First-principles data

| Compound | Case | Functional | Remark | Result |
|---|---|---|---|---|
| anatase (TiO2) | Ca_Ti | HSE06 | the host's gap is unsure | E(+2/0) - E_VBM 1.12 eV; E_CBM - E(+2/0) 2.56 eV; E(0/-2) - E_VBM 1.15 eV; E_CBM - E(0/-2) 2.53 eV |
| a vacancy of In in free-standing monolayer InSe | - | r²SCAN+rVV10 + SOC | such values missed their lab check | E(+1/-1) - E_VBM 0.56 eV; E_CBM - E(+1/-1) 1.49 eV; defect level ε(+1/-1) with respect to the vacuum level -5.68 eV |
| single Ru interstitial in borosilicate glass containing four B per 15 Si atoms | cell average, taking the minimum-energy configuration from each cell | HSE06 on r²SCAN geometries | not checked against measurements; the glass is a bond-switching model; inside a band | E(+3/+2) - E_VBM -0.36 eV |
| an extra Sr atom in hydrogenated amorphous silicon nitride (SiN:H) with 20% H | mean over cells' lowest sites | PBEsol on r²SCAN geometries | not checked against measurements; the glass is a bond-switching model; the guest binds to a flaw of the glass in some cells; a charge between them is left out, as it didn't stay on the guest | E(+2/0) - E_VBM 1.58 eV |